DFT results

With DFT (PBEsol), we obtain for Sn3Hg2PbS6 (tin mercury lead sulfide) (No. 162) (remark: doubtful: the cell and its end members may not have kept one structure) an alloy formation enthalpy from the P-3m1 parent compounds SnHgS2 and SnPbS2 of 27.96 meV atom⁻¹.